First-principles data

| formula | symmetry | functional | result |
|---|---|---|---|
| BaPb2IF5 | P4/nmm, No. 129 | r²SCAN | rms displacement along one axis at 298 K (Ba) 0.120 Å; rms displacement along one axis at 298 K (Pb) 0.110 Å; rms displacement along one axis at 298 K (I) 0.141 Å; rms displacement along one axis at 298 K (F) 0.139 Å |
| CaAlGeF | P4/nmm | r²SCAN | rms displacement along one axis at 298 K (Ca) 0.105 Å; rms displacement along one axis at 298 K (Al) 0.096 Å; rms displacement along one axis at 298 K (Ge) 0.095 Å; rms displacement along one axis at 298 K (F) 0.104 Å |
| MgZn2BeO4 | I-42m, No. 121 | r²SCAN | rms displacement along one axis at 298 K (Mg) 0.078 Å; rms displacement along one axis at 298 K (Zn) 0.078 Å; rms displacement along one axis at 298 K (Be) 0.077 Å; rms displacement along one axis at 298 K (O) 0.075 Å |
| CaTi2SnO6 | Amm2, No. 38 | r²SCAN | rms displacement along one axis at 298 K (Ca) 0.087 Å; rms displacement along one axis at 298 K (Ti) 0.071 Å; rms displacement along one axis at 298 K (Sn) 0.084 Å; rms displacement along one axis at 298 K (O) 0.091 Å |
| Ca3B2N4 | Pnnm | r²SCAN | rms displacement along one axis at 298 K (Ca) 0.093 Å; rms displacement along one axis at 298 K (B) 0.085 Å; rms displacement along one axis at 298 K (N) 0.100 Å |
| NiVF6 | P-1 | r2SCAN+U | rms displacement along one axis at 298 K (Ni) 0.084 Å; rms displacement along one axis at 298 K (V) 0.077 Å; rms displacement along one axis at 298 K (F) 0.110 Å |
| Mn5B6 | Cmmm, No. 65 | r²SCAN | rms displacement along one axis at 298 K (Mn) 0.052 Å; rms displacement along one axis at 298 K (B) 0.061 Å |
| NiBi3 | Pnma | r2SCAN+rVV10 | rms displacement along one axis at 298 K (Ni) 0.121 Å; rms displacement along one axis at 298 K (Bi) 0.143 Å |
| HgPdP2O7 | C2/c, No. 15 | r²SCAN | rms displacement along one axis at 298 K (Hg) 0.120 Å; rms displacement along one axis at 298 K (Pd) 0.098 Å; rms displacement along one axis at 298 K (P) 0.097 Å; rms displacement along one axis at 298 K (O) 0.132 Å |
| BaCa2Sb2 | P-3m1 | r2SCAN+rVV10 | rms displacement along one axis at 298 K (Ba) 0.115 Å; rms displacement along one axis at 298 K (Ca) 0.116 Å; rms displacement along one axis at 298 K (Sb) 0.109 Å |
| Li2BeSiTe4 | I-4, No. 82 | r2SCAN+rVV10 | rms displacement along one axis at 298 K (Li) 0.165 Å; rms displacement along one axis at 298 K (Be) 0.127 Å; rms displacement along one axis at 298 K (Si) 0.110 Å; rms displacement along one axis at 298 K (Te) 0.121 Å |
| Mn2(PO4)Cl | Pna21, No. 33 | r2SCAN+U | rms displacement along one axis at 298 K (Mn) 0.099 Å; rms displacement along one axis at 298 K (P) 0.081 Å; rms displacement along one axis at 298 K (O) 0.108 Å; rms displacement along one axis at 298 K (Cl) 0.126 Å |
| Zr3TiN4 | R-3m, No. 166 | r²SCAN | rms displacement along one axis at 298 K (Zr) 0.054 Å; rms displacement along one axis at 298 K (Ti) 0.067 Å; rms displacement along one axis at 298 K (N) 0.061 Å |
| LiNbO3-type MgTiO3 | R3c | r²SCAN | rms displacement along one axis at 298 K (Mg) 0.071 Å; rms displacement along one axis at 298 K (Ti) 0.058 Å; rms displacement along one axis at 298 K (O) 0.070 Å |
| Sr4IrO6 | R-3c, No. 167 | r²SCAN | rms displacement along one axis at 298 K (Sr) 0.080 Å; rms displacement along one axis at 298 K (Ir) 0.058 Å; rms displacement along one axis at 298 K (O) 0.086 Å |
| Zr2N2Se | P63/mmc | r²SCAN | rms displacement along one axis at 298 K (Zr) 0.059 Å; rms displacement along one axis at 298 K (N) 0.069 Å; rms displacement along one axis at 298 K (Se) 0.068 Å |